First-principles data

- Gd$_3$O$_{16}$V$_4$Y (C222): r2SCAN+U free path beyond which half of the heat is carried at 300 K by the Boltzmann equation in r2SCAN+U 38.3 nm, share of the heat-carrying phonons' scattering that is by four-phonon collisions at 300 K by the Boltzmann equation in r2SCAN+U 6.3 %
- 4H-BaMnO$_3$: r2SCAN+U free path beyond which half of the heat is carried at 300 K by the Boltzmann equation in r2SCAN+U 47.8 nm, share of the heat-carrying phonons' scattering that is by four-phonon collisions at 300 K by the Boltzmann equation in r2SCAN+U 5.4 %